DFT results

Am4 Br4 O3 in Pmm2, No. 25 was studied in r²SCAN+rVV10, where its enthalpy of formation equals -2.65 eV/atom.